First-principles data

zinc-blende GaAs in F-43m, O on As's site next to a vacancy of Ga, charge 0, spin 1, about Cs symmetry, nucleus: As with 4 Ga at 2.45 to 2.47 Å, 4.09 Å from the atom with the most spin, mean of 2 alike | HSE | quadrupole coupling eQVzz/h of ⁷⁵As: 9.23 MHz | field-gradient asymmetry η: 0.85 | net spin on the atom (in its Voronoi cell): 0.035 electrons | net s spin on the atom (in its PAW sphere): 0.001 electrons | net p spin on the atom (in its PAW sphere): 0.021 electrons